Computed values

Q: What does RPBE//r2SCAN+rVV10 give for the reaction H2S(g) → S(surface) + H2(g) on Nb(110) slab, initially bare, with S surface coverage of 3.3 atoms per square nanometre (0.92 nm^2 surface supercell) (remark: r2SCAN+rVV10 missed its lab check)?
A: The ΔE_r averaged over coverage from 0 to this value is -2.94 eV.